{"formula": "Sc2ZrAl6", "sg": "P6/mmm", "case": "Ti substituting for Zr, 1 in 6", "xc": "DFT (LDA)", "remark": "doubtful: it includes the strain energy of another functional's geometry", "substitution energy [eV]": 0.57}
{"formula": "Nb3V4Sn2(11-20) surface", "sg": "P-3m1, No. 164", "case": "d_slab = 4.5 Å", "xc": "r2SCAN+SOC", "density of states within about 0.2 eV of the Fermi level [states/eV per atom]": 1.101}
{"formula": "Mn3As", "sg": "P2_1/m, No. 11", "case": "As-site Al (Al_As), sublattice concentration 1/8", "xc": "DFT-PBEsol", "remark": "doubtful: it relaxed to a cell whose proportions differ from the given one's by over 8%", "density of states within about 0.4 eV of the Fermi level [states/eV per atom]": 0.772, "spin polarisation near the Fermi level [%]": -2.41, "net spin moment of the cell [μB]": 0.966, "largest spin moment on one atom [μB]": 3.050}
{"formula": "MgAg2GeS4(100) surface", "sg": "I-4, No. 82", "case": "d_slab = 5.6 Å", "xc": "hybrid DFT (HSE06)", "electron affinity [eV]": 3.51}